Computed values

Calculations on GaIr₂Mg (P4/mmm) ((100) biaxial strain, ε = +0.75%) with PBEsol yield a lowest optical phonon at the zone centre (negative if imaginary) of 83.08 cm⁻¹. Calculations on MnCo2Ge (Fm-3m) (+1.6% uniaxial strain along [111], other dimensions held) with r2SCAN yield a lowest optical phonon at the zone centre (negative if imaginary) of 205.6 cm⁻¹. With PBEsol, we obtain for InAgCu₃ (Cm) a bulk modulus of 129 GPa. Calculations on MgSbO₃ (R-3) with LDA yield a hole mass (harmonic mean over directions) of 1.909 m_e.